DFT results

When ordered InSn0.5Ge0.5Se2 (P2/m, #10) is calculated with PET-OMat-S (machine-learned potential), the shear modulus (Hill average) is 20.42 GPa, the Young's modulus (Hill average) is 53.65 GPa, the Poisson's ratio (Hill average) is 0.314, the longitudinal speed of sound in a polycrystal is 3.550 km/s, the transverse speed of sound in a polycrystal is 1.850 km/s and the elastic Debye temperature is 209.0 K.
When Bi2Zr (Pnma, #62) is calculated with r2SCAN meta-GGA, the density of states within about 0.4 eV of the Fermi level is 0.325 states/eV per atom.